Calculated properties

CuMn3O2F6 in P21/c | PBE+U | magnetic moment 1.14 μB per atom
La2Tl2V3O10 in I4/mmm | PBE+U | magnetic moment 0.18 μB per atom
MnPd5Ni6 in P4/mmm | WC | magnetic moment 0.74 μB per atom
Co5B2Si in I4/mcm | DFT-PBE | magnetic moment 0.28 μB per atom